Computed values

| Compound | Space group | Case | Theory | Frequency below which heat is carried (50%) [cm-1] | Frequency below which heat is carried (90%) [cm-1] |
|---|---|---|---|---|---|
| tetragonal cupric oxide (CuO) | P4$_{2}$/mmc | 600 K | r2SCAN meta-GGA | 89 | 210 |